* amorphous InGaZnO4, O atom (bonded to 2 Ga and 1 Zn; 3.56 Å from the defect) at interstitial H (charge -1; as H on metal; nearest metals Ga at 1.7 Å, Zn at 1.8 Å, Ga at 2.9 Å, Zn at 2.9 Å and Ga at 3.2 Å): r2SCAN meta-GGA (remark: such values missed their lab check; a learned potential made the glass; usually not the lowest form at this charge) ¹⁷O quadrupole coupling constant (C_Q) 4.37 MHz, quadrupole asymmetry parameter η 0.70